crystal & case & functional & d_min(B_ads···H_surf), nonbonded [Å] & largest-magnitude change in B-F bond length on adsorption (signed) [Å] \\
\hline
BF₃/Si(100)-(2×1)-H (one H bonded to each dimer atom) & undissociated, 0.85 molecules/nm² & r2SCAN+rVV10 & 2.38 & 0.007 \\